First-principles data

[HISS] a Si vacancy near the interface of nitrided SiO2 on the polar faces of 4H-SiC, 3.8 Å into the 4H-SiC from interface 2, the C face, (000-1), of 4H-SiC against nitrided SiO2, at a site bonded to 4 C (remark: one site in one model; shallow levels aren't counted; the defect moves or rebonds away from this site; its rebonding leaves an atom further out short of a bond): equilibrium charge state for EF = E_VBM of 4H-SiC = 2 e, thermodynamically stable charge state with the Fermi level at the 4H-SiC CBM = -3 e
[HISS] V_C near the Al2O3/4H-SiC(0001) interface, in 4H-SiC at a depth of 1.4 Å from its Si-face (0001) interface with Al2O3 (no. 1), 4 Si in the site's first shell (remark: one site in one model; shallow levels aren't counted; the defect moves or rebonds away from this site): equilibrium charge state for EF = E_VBM of 4H-SiC = 4 e, thermodynamically stable charge state with the Fermi level at the 4H-SiC CBM = -2 e